DFT results

r²SCAN run on orthorhombic Sn5Ge (Ccce) finished: mass per unit volume = 5.42 g/cm³, E_hull (compound itself excluded from the hull) = 49 meV atom⁻¹, atomisation energy per atom = 3.31 eV per atom
r²SCAN run on LuHf3Pt4Sn4 (P-43m) finished: mass per unit volume = 12.51 g/cm³, E_hull (compound itself excluded from the hull) = 9 meV atom⁻¹, atomisation energy per atom = 6.02 eV per atom, DOS at the Fermi level = 0.41 per eV per atom
r2SCAN+rVV10 run on orthorhombic Bi2Y3Te (Immm) finished: mass per unit volume = 7.37 g/cm³, E_hull (compound itself excluded from the hull) = -1 meV atom⁻¹, atomisation energy per atom = 4.73 eV per atom, DOS at the Fermi level = 0.32 per eV per atom
r2SCAN+U run on monoclinic VNi2O4F (C2/c) finished: mass per unit volume = 4.46 g/cm³, E_hull (compound itself excluded from the hull) = 76 meV atom⁻¹